We ran r2SCAN meta-GGA on ZrSnSi2O8 (P2/c) (2/2 SL) and found that its avg. distance from Zr to its 8 NNs is 2.208 Å and its avg. distance from Sn to its 8 NNs is 2.202 Å.